We ran MACE-MPA-0 (machine-learned potential) on HfSiC2 [P6_3mc, No. 186] (remark: doubtful: it relaxed to a cell whose proportions differ from the given one's by over 8%) and found that its lowest optical phonon at the zone centre (negative if imaginary) is 57.84 cm⁻¹.
When Al2NP [P3m1] (+4.5% shear strain between [0001] and [1-100]) is calculated with PBEsol, the lowest optical phonon at the zone centre (negative if imaginary) is 145.1 cm⁻¹.
We ran PBEsol on GaP (gallium phosphide) [R-3m, No. 166] (+2% biaxial strain in the (11-20) plane) and found that its lowest optical phonon at the zone centre (negative if imaginary) is 73.27 cm⁻¹.
When HgPbS2 [R-3m, No. 166] is calculated with MACE-MPA-0 (machine-learned potential), the lowest optical phonon at the zone centre (negative if imaginary) is 26.86 cm⁻¹.